[r²SCAN with the RPA's correction] orthorhombic Fe3Ni in Cmmm, #65: mean energy of a set of vacancies with the RPA's correction = 1.64 eV
[r²SCAN with the RPA's correction] ScHf in P-6m2: mean energy of a set of vacancies with the RPA's correction = 2.48 eV